DFT results

Formula & Symmetry & Case & Theory & Remark & Result \\
\hline
interstitial H near the interface of SiO2 on Si0.75Ge0.25(110) strained to Si & - & 2.2 Å into the Si0.75Ge0.25 from interface 1, bonded to 2 Si at charge +1, bonded to 1 Si at charge -1 & HSE06 & one site in one model; this method missed its lab check & ε(+1/0) − E_VBM, Si₀.₇₅Ge₀.₂₅ 0.34 eV; depth of the (+1/0) level below the Si₀.₇₅Ge₀.₂₅ conduction band minimum 0.55 eV; +1/0 CTL referenced to the VBM of amorphous SiO₂ 4.15 eV; E_C − E_t (+1/0, a-SiO₂) 3.32 eV; ε(0/-1) − E_VBM, Si₀.₇₅Ge₀.₂₅ 0.67 eV; depth of the (0/-1) level below the Si₀.₇₅Ge₀.₂₅ conduction band minimum 0.23 eV \\
rock salt ZnO with Na on 4.17% of the cation sites and B on 4.17% of the cation sites & - & stress-free, one quasi-random Zn44Na2B2O48 cell & HSE06 on r2SCAN+rVV10 geometries & this method missed its lab check & calculated electronic band gap (counting any defect levels) 2.85 eV \\
monoclinic hafnium oxide & - & lanthanum–silicon complex (La_Hf–Si_Hf), lowest formation energy configuration for each q & DD-r2SCAN & not checked against measurements & min eig(P_ij), elastic dipole tensor, q = -1, E_F − E_VBM = 0 (positive for expansion) 0.4 eV; median eigenvalue of P_ij for q = -1 and E_F = E_v (positive = lattice expansion) 20.9 eV; maximum eigenvalue of the elastic dipole tensor P_ij for q = -1 and E_F = E_VBM (positive = expansive) 23.4 eV \\
reaction Ir(MeCp)(cod)* → Ir(cyclo[C(CH2)CHCHCHCH])(cod)* + H* on Ir(211) precovered with 5.5 H per nm² & - & 1.82 nm² cell, cod: 1,5-cyclooctadiene & RPBE//rev-vdW-DF2 & an adsorbate's ring lies on the surface, and has nearly left its metal; the barrier may be far too high, as the path may not begin at the reactant's lowest pose; the reactant is unbound in this method, so this means little & E_a from the adsorbed reactant 1.15 eV \\
AlN (P63mc) with Se on 2.78% of the N sites (1.3×10²¹ cm⁻³) & - & periodic array of neutral dopants, at the undoped r2SCAN lattice, site symmetry m, no spin-orbit coupling & LAK on r2SCAN geometries & not checked against measurements & rms electron–impurity matrix element times supercell volume at momentum transfer 0.63 Å⁻¹, 0.80 eV from the band edge 44 eV Å³ \\
a 6-layer stack of MoS2 in AbA CaC BcB CaC AbA BcB stacking & - & sites lettered from the bottom, anions in capitals & r2SCAN+rVV10 & not checked against measurements & change in average atomic-site electrostatic potential from layer 4 to layer 5 (numbered from the bottom up) -56.4 mV; number of electrons transferred per unit area from layer 4 to layer 5 above it 1.76 ×10¹² cm⁻²; change in average atomic-site electrostatic potential from layer 5 to layer 6 (numbered from the bottom up) -62.3 mV; number of electrons transferred per unit area from layer 5 to layer 6 above it 1.77 ×10¹² cm⁻² \\
Cl diffusion along the coincidence interface of Ir(111) with bcc Ta(110) & - & matched at 6:5 surface cells, rotated by 19.5°, Ta strained by 0.8% and -1.3% & RPBE & the same calculation in r2SCAN missed its lab check; an idealized interface; metastable, as the host can rebuild around the defect & total activation energy for diffusion along [1̄01] 2.69 eV; total activation energy for diffusion along [12̄1] 2.93 eV; change in diffusion activation energy from bulk to boundary (direction of lowest activation energy) -0.29 eV; ΔQ + E_seg for the direction of lowest activation energy, with ΔQ = Q_gb − Q_bulk -1.91 eV \\
free-standing Hf₀.₅Zr₀.₅O₂ slab (parent phase: non-polar orthorhombic Pbcn, orientation: (011), cation layers: 8) & - & 2 H₂O adsorbed on each side of the slab per 38 Å² cell, Hf and Zr on alternating planes, indexed to a 4.9 × 5.7 × 5.2 Å bulk cell & r2SCAN on r2SCAN+rVV10 geometries & not checked against measurements; it may have no barrier to the lower form; only metastable & relative energy ΔE taking the bulk m-phase (P21/c) and isolated H₂O at 0 K as zero 210.8 meV per cation \\
zinc-blende GeSi & - & cadmium at the silicon position, an ordered alloy, charge 0, spin 1, about C3v symmetry, nucleus: Si with 4 Ge at 2.36 to 2.41 Å, 2.36 Å from the atom with the most spin, mean of 3 alike & HSE06 & the ground state is unsure; probably depends on the cell's size; the isotropic part lacks core polarization & ²⁹Si A-tensor principal component of least magnitude 2.56 MHz; ²⁹Si A-tensor principal component of second-largest magnitude 4.17 MHz; largest-magnitude principal value of the ²⁹Si hyperfine tensor 5.14 MHz \\
saddle point for the gas-phase Rh(NH₂)₂F₄ + NH₃ → Rh(NH₂)₃F₃ + HF protonolysis reaction & - & quartet path & ωB97X-D3(BJ) & - & absolute frequency of the imaginary mode 120 cm⁻¹; Hirshfeld partial charge summed over the first reactant's atoms -0.30 e; net spin population on the first reactant fragment 2.07 \\
cubic molybdenum & Im3̄m & Al_Mo–Ti_Mo defect pair, supercell of 108 sites, pair 2.77 Å apart on sites 2.73 Å apart, no host atom adjacent to both & r²SCAN & this method missed its lab check on indium's pairs in Cu and Ag & binding energy (positive for attraction) -0.227 eV \\
α-quartz germanium dioxide & - & argon interstitial defect & r²SCAN & - & r_min(Ar–O), charge state q = 0 2.54 angstrom \\
monoclinic ZrO2 & P21/c & Cl on O's site next to Ge on Zr's site, charge 0, spin 1/2, on the O site with 3 Zr at a mean 2.09 Å, about C1 symmetry, nucleus: Ge with 4 O at 1.82 to 2.16 Å and 1 Cl at 2.43 Å, part of the defect and with the most spin & r2SCAN on HSE06 geometries & this charge is never the stable one; the sign means little, as η is near 1 & ⁷³Ge quadrupolar coupling constant -31.0 MHz \\
reaction TiCpCl3* → Ti(cyclo[CCHCHCHCH])Cl3* + H* on Si-terminated C54-TiSi2(111) precovered with 17.6 Ti per nm² & - & periodic surface cell of 1.36 square nanometres & harmonic transition-state theory on optB88-vdW//rev-vdW-DF2 & the same calculation in rev-vdW-DF2 missed its lab check on clean surfaces' barriers; the program warned about an electronic state; an adsorbed state may be short-lived; it may split as it lands; only an estimate, as no saddle converged; may be too fast, as any rise to the separated fragments isn't counted; further bonds break past the saddle & log10 of the forward rate coefficient in s⁻¹ at 200 °C 9.3; log10 of the forward rate coefficient in s⁻¹ at 300 °C 10.0; log10 of the forward rate coefficient in s⁻¹ at 400 °C 10.5 \\
amorphous In-Zn-O with In:Zn = 5:1 & - & O atom (neighbours In at 2.11 Å (which has 5 O), In at 2.23 Å (5 O), In at 2.30 Å (6 O), In at 2.31 Å (6 O); 2.41 Å from the defect) at interstitial H (charge -1; as H on metal; nearest metals In at 1.9 Å, In at 2.0 Å, In at 2.8 Å, Zn at 3.0 Å and In at 3.2 Å) & LAK ΔSCF on r2SCAN geometries & not checked against measurements; a learned potential made the glass; usually not the lowest form at this charge; includes a lasting rearrangement of the glass; without the cell's charged background, about 0.2 eV higher per unit of positive charge & O 1s BE shift vs. mean O BE of the defect-free film -0.28 eV \\
tetragonal (P42/nmc) ZrO2 with Sc on 12.5% of the cation sites and compensating vacancies on 3.12% of the O sites & - & clamped to the polar phase's (001) plane at -2% biaxial strain, in its own lowest orientation, one quasi-random Zr28Sc4O62 cell & PBEsol & the same calculation in r2SCAN+rVV10 missed its lab check; the polar phase is strongly distorted & ΔE vs. polar Pca21 film -25.7 meV per formula unit \\
(101)-oriented alpha-cristobalite SiO₂ with 4.9 Q3 Si-OH surface sites per nm² & - & band of the C-H stretch of CH bonded to two C and Hf (10 modes per cell) at the reacting site before the step O-Hf(C5H5)2Cl* + H2O → O-Hf(C5H5)2(OH)* + HCl (earlier: HfCp2Cl2 binds at O-H and loses Cl as HCl), slab model with a cell area of 1.6 nm² & rev-vdW-DF2 & such values missed their lab check in r2SCAN+rVV10 & mean harmonic wavenumber weighted by IR intensity 3147 cm⁻¹ \\
amorphous In-Ga-O with In:Ga = 1:2 & - & O atom (bonded to 2 In and 1 Ga at 1.83 to 2.26 Å), sample 4, generated by quenching, no defect introduced & LAK on r2SCAN geometries & such values missed their lab check; a learned potential made the glass & nuclear quadrupole coupling constant C_Q of ¹⁷O 5.91 MHz \\
clean rutile SnO₂(110) & - & ordered monolayer of the amine C4H11N (R-NH2 → RNH2*, R = butyl), 3.11 molecules per square nanometre, with 2 in the computational cell & rev-vdW-DF2 & not checked against measurements; sensitive to the slab's thickness & average reaction energy per adsorbate (uncoated surface and gas as reference, negative = favourable) -2.03 eV; area-normalised energy of reaction between the uncoated substrate and the vapour (negative when exothermic) -6.3 eV/nm² \\
ZrC & Fm-3m & F migration by the interstitial mechanism, at rest F takes a site of C and pushes that atom out, under 1 bar each of HF and H2, as if the solution stayed dilute and no compound formed & r2SCAN + harmonic transition-state theory & not checked against measurements; reaching this path from the most stable site may cost more & common logarithm of the permeability coefficient in atoms per metre per second at 100 °C -51.0; common logarithm of the permeability coefficient in atoms per metre per second at 400 °C -20.3; common logarithm of the permeability coefficient in atoms per metre per second at 800 °C -6.0 \\
reaction Cu(hfac)(cod)(g) + [Al(N(CH3)2)3]2(g) → CuAl(s) + Al(N(CH3)2)2(hfac)(g) + cod(g) + 4 CH3NCH2(g) + 2 H2(g) & - & cod: 1,5-cyclooctadiene, hfac: hexafluoroacetylacetonate & optB88-vdW//rev-vdW-DF2 & this method missed its lab check, putting depositions too far uphill & electronic reaction energy ΔE_r 5.68 eV; ΔG_rxn (200 °C, each gas at 1 bar) 0.30 eV; ΔG_rxn (300 °C, each gas at 1 bar) -0.66 eV; ΔG_rxn (400 °C, each gas at 1 bar) -1.61 eV \\
an O vacancy with added N near the interface of amorphous Al2O3 on amorphous InGaZnO4 & - & 0.2 Å into the amorphous InGaZnO4 from interface 1 & HISS & one site in one model; the defect moves or rebonds away from this site; includes a wider rearrangement of the stack; its depth differs with its charge; the same calculation in HSE06 missed its lab check & +5/+4 CTL referenced to the VBM of amorphous InGaZnO₄ 2.15 eV \\
bare (100)-oriented germanium surface with asymmetric dimers in a primitive (2×2) pattern & - & N atom (in C4H13N2Si; bonded to 2 C and Si, and to Ge of the surface) of the adsorbed product of the step SiH(NMe2)3 → SiH(NMe2)2* + NMe2*, adsorbed at an areal density of 0.78/nm² & PBEsol ΔSCF on r2SCAN+rVV10 geometries & not checked against measurements; the product may have lower forms & N 1s CLS (ref.: N bonded to 2 C and Si in SiH(NMe2)3 gas) 0.54 eV \\
hydroxylated wurtzite ZnO(0001) with a bridging OH density of 5.6 × 10¹⁴ cm⁻² & - & surface Zn atom (bonded to 3 O, and to N of the adsorbate; 1.2 Å below the adsorbate-free surface's top heavy atom) beside the adsorbed product of the step O-SnMe(NMe2)2* + H2O → O-SnMe(NMe2)(OH)* + HNMe2 (earlier: SnMe(NMe2)3 binds at O-H and loses NMe2 as HNMe2), adsorbed at an areal density of 0.92/nm² & r2SCAN ΔSCF on r2SCAN+rVV10 geometries & its lab check passed, but had no case like this; the slab has an unscreened polarization field; the slab's own field lowers the top's lines by roughly 0.2 eV against the substrate's; the product may have lower forms & ΔE_B(Zn 2p3/2) relative to the substrate line 0.25 eV; initial-state component of the Zn 2p3/2 binding energy shift with respect to the substrate line 0.28 eV \\
hydrogen-covered germanium (001) 2×1 surface & - & reaction CH3(g) + H* → CH4(g) (abstraction by a radical) at a surface Sn atom next to Ge, 2.56 nm² simulation cell & HSE06-D3(BJ)//r2SCAN+rVV10 & not checked against measurements & net reaction energy including product desorption, from separated reactants to separated products -1.93 eV; energy of the adsorbed products relative to the separated reactants, before desorption -2.11 eV; desorption energy of the gas-phase product 0.18 eV \\
clean (110) facet of RuAl & - & ordered monolayer of the alcohol C12H26O (R-OH → RO* + ½ H2, R = dodecyl), 3.19 molecules per square nanometre, with 2 in the computational cell & rev-vdW-DF2 & this kind of calculation missed its lab check; r2SCAN+rVV10's magnetism here may be an artefact & monolayer height, measured from the uncoated surface's highest atom to the molecules' highest atom with H omitted 10.5 angstrom \\
diamond (carbon) & - & aluminum–sulfur complex (Al_C–S_C), charge 0, spin 1/2, about Cs symmetry, nucleus: C with 4 C at 1.51 to 1.58 Å, 2.43 Å from the atom with the most spin, mean of 2 alike & PBEsol on HSE06 geometries & - & carbon-13 contact hyperfine coupling 29.4 MHz; ¹³C anisotropic hyperfine parameter b (A∥ = a + 2b) -0.71 MHz; net spin within the atom's Voronoi cell 0.013 electrons \\
hexagonal gallium nitride & - & manganese–lithium complex (Mn_Ga–Liᵢ), charge +1, spin 2, about C1 symmetry, nucleus: Mn with 4 N at 1.91 to 2.13 Å and 1 Li at 2.35 Å, part of the defect and with the most spin & HSE06 & not checked against measurements & ⁵⁵Mn quadrupole coupling constant C_Q -50.5 MHz; electric field gradient asymmetry parameter 0.66 \\
amorphous In-Ga-Zn oxide (In:Ga:Zn = 3:2:1) & - & O atom (of a hydroxyl; neighbours Ga at 1.93 Å (which has 5 O), In at 2.23 Å (6 O); H at 0.987 Å; 0.99 Å from the defect) at interstitial H (charge +1; as a hydroxyl; nearest metals Ga at 2.4 Å, In at 2.6 Å, Ga at 2.7 Å, Ga at 3.1 Å and Ga at 3.2 Å), 1 eV broadening, energy scale calibrated to ZnO's measured peak & r2SCAN with half a core hole & such values missed their lab check; a learned potential made the glass; includes a lasting rearrangement of the glass & O K-edge absorption threshold (taken at a cross-section of 0.25 Mb) 533.61 eV; normalized first moment of the O K-edge XAS spectrum over 528–548 eV 540.04 eV; E_peak (O K-edge XAS, peak 1 of 2) 536.1 eV; position of the 2nd of 2 oxygen K-edge absorption peaks 540.4 eV \\
V_O near the orthorhombic HfO₂(100)/amorphous Al₂O₃ interface & - & 2.8 Å deep on the o-HfO₂ side of interface 2, site bound to 4 Hf & HSE06 & one site in one model; this method missed its lab check & -1/-2 CTL referenced to the VBM of amorphous Al₂O₃ 5.06 eV; E_C − E_t (-1/-2, a-Al₂O₃) 0.38 eV \\
amorphous In-Ga-Zn oxide (In:Ga:Zn = 10:1:1) & - & O atom (bonded to 4 In at 2.14 to 2.50 Å), defect-free, quenched sample 5 & r2SCAN with semicore states & such values missed their lab check; a learned potential made the glass & nuclear quadrupole coupling constant C_Q of ¹⁷O 4.10 MHz \\
amorphous In-Ga-O with In:Ga = 1:5 & - & Ga atom (bonded to 5 O; to 6 O without the defect; 2.20 Å from the defect) at an O vacancy holding two H (charge +2; as one H on metal and a hydroxyl; the missing O was bonded to 3 Ga; nearest metals Ga at 1.9 Å, Ga at 2.2 Å, Ga at 2.3 Å, In at 3.5 Å and Ga at 3.7 Å) & r²SCAN & such values missed their lab check; a learned potential made the glass & ⁷¹Ga quadrupole coupling constant (C_Q) 7.6 MHz; quadrupolar asymmetry parameter η_Q 0.79 \\